HSE06 gives interstitial Ru in alpha-Al2O3 (R-3c) (charge +1, spin 1/2, about Ci symmetry, nucleus: O with 4 Al at 1.89 to 2.13 Å and 1 Ru at 2.08 Å, 2.08 Å from the atom with the most spin, mean of 4 alike) (remark: the sign means little, as η is near 1) a CQ(¹⁷O) of 2.17 MHz and a η of 0.90.

r²SCAN+rVV10 gives the band of the skeletal bend at C bonded to Al and O (mixed with the skeletal bend at Al bonded to 9 Al and C; motion of the slab's own bonds; one mode per cell) at the reacting site after the step Mo(CO)6 → Mo(CO)5* + CO* on adsorbate-free Al(111) (supercell cross-section 1.1 nm²) (remark: the product may have lower forms) a relative contribution of the named vibration to the band of 61 %.

HSE06 predicts that Au on In's site in InAl3As4 (P-43m) (an ordered alloy) has an Au–As nearest-neighbour bond length for charge -2 of 2.53 Å and a distance of the Au atom from the lattice site, charge -2 of 0.02 Å.

transition-state theory with Eckart tunneling on ωB97M-V//ωB97X-D3(BJ) gives the gas-phase abstraction In(CH3)3 + F → In(CH2)(CH3)2 + HF (remark: in ωB97M-V at 300 °C it's limited by collisions, so only an upper bound; overstated, as the saddle lies below the reactants; the pair may be trapped as a complex) a log10 of the per-collision reaction probability at 100 °C in the high-pressure limit of 0.0, a log10 of the per-collision reaction probability at 200 °C in the high-pressure limit of 0.0, a log10 of the per-collision reaction probability at 300 °C in the high-pressure limit of 0.0 and a log10 of the per-collision reaction probability at 400 °C in the high-pressure limit of 0.0.

r2SCAN gives interstitial F (Fᵢ) in orthorhombic MoN (molybdenum mononitride) (Pnma) (in equilibrium with F₂ at 1 bar, compound phases excluded) (remark: not checked against measurements; the defect's cell may have distorted, which slightly raises its energy) a common logarithm of the equilibrium F-to-host atom ratio in solid solution at 100 °C of -25.3, a common logarithm of the equilibrium F-to-host atom ratio in solid solution at 400 °C of -16.3 and a common logarithm of the equilibrium F-to-host atom ratio in solid solution at 800 °C of -12.0.

LDA gives an uncharged 180° domain wall in a CuInP2S6-type monolayer of CuGaP2S6 (started between two rows of mobile ions, two walls per 4 cells) (remark: not checked against measurements; the wall may be at a saddle, and functionals differ widely) a σDW (negative if stripe domains are more stable) of -9.97 meV/Å, a domain-wall width estimated from the steepest between-row gradient of 5.1 Å and a max. polar off-centering between DWs divided by the monodomain value of 1.01.

HSE06 gives a V_N carrying 2 extra H atoms near the Si₃N₄ interface with the polar faces of GaN (a-Si₃N₄/GaN(0001̄) N-face, interface 2, 1.4 Å into the a-Si₃N₄) (remark: one site in one model; one charge is only metastable; the passivant doesn't stay bonded at the defect; this method missed its lab check) a thermodynamic charge transition level ε(+3/+2) referenced to the GaN valence band maximum of 3.42 eV and a thermodynamic charge transition level ε(+2/+1) referenced to the GaN valence band maximum of -0.04 eV.

ωB97M-V/SMD//B3LYP-D4 gives HF-mediated In–Sb bond scission in the InSb model cluster InCl₂(H₂O)-SbH₂ in water (extra explicit H2O: 3, etchant: 1 mol/L, path: alternative to lowest found, mechanism: metal binds incoming group first) (remark: this method missed its lab check; the vibrations don't confirm a saddle; the metal has fewer neighbors than in many solids, so may react far more easily than its film; the metal may hold too few waters; ωB97M-V's barriers on metals are below measured ones) a free energy of activation ΔG_act (25 °C, max. rise from reactants or any prior minimum) of 107.0 kJ/mol.

HSE06 on r²SCAN+rVV10 geometries predicts that polar Pca2₁ HfO₂ with cation-site fractions of 3.12% Y and 3.12% P (cell and ions relaxed to zero stress, single Hf₃₀YPO₆₄ SQS cell) (remark: not checked against measurements) has a computed band gap (counting any defect levels) of 5.9 eV.

r²SCAN ΔSCF on r²SCAN+rVV10 geometries predicts that an I atom (in I2Si; bonded to Si, and to Ge of the surface; one of 2 alike) of reacted SiI4 (split into I2Si (on Ge) and 2 × I (on Ge)) on bare Ge(100) slab with p(2×2) dimer buckling (surface coverage 0.78 nm⁻²) (remark: its lab check passed, but had no case like this; other products may be lower) has a BE(I 3d5/2) relative to E_vac of the surface prior to adsorption (single-line experimental calibration) of 624.60 eV.

r²SCAN+rVV10//rev-vdW-DF2 gives Co(tmeda)Cl₂* + B* → Co(tmeda)Cl* + BCl* on Co(0001) (tmeda: tetramethylethylenediamine) (remark: the same calculation in rev-vdW-DF2 missed its lab check; a bond is so stretched that an adsorbate may be little more than its pieces; its magnetic state may differ from rev-vdW-DF2's; the path may not begin at the reactant's pose; only an estimate, as no saddle converged; further bonds break past the saddle) an energy barrier measured from the isolated adsorbed reactants of 1.23 eV.

HSE06 gives Re on Si's site in 4H-SiC (P63mc) (4H polytype, charge +2, spin 1/2, on the quasi-cubic site of Si, about C1 symmetry, nucleus: Si with 4 C at 1.87 to 1.94 Å, 3.18 Å from the atom with the most spin) (remark: the isotropic part lacks core polarization) a ²⁹Si principal hyperfine coupling constant (smallest in magnitude) of -25.6 MHz, an intermediate-magnitude principal value of the ²⁹Si hyperfine tensor of -25.9 MHz and a largest-magnitude principal value of the ²⁹Si hyperfine tensor of -34.6 MHz.